First-principles data

Task: estimate the PBE0-D3(BJ)//ωB97X-D3(BJ) result for gaseous TaHCl3⁻ (triplet, anion of: trichlorohydridotantalum) (remark: the singlet is spin-contaminated, so the true gap is probably about twice this).
Answer: singlet–triplet electronic energy gap (ES − ET) 0.30 eV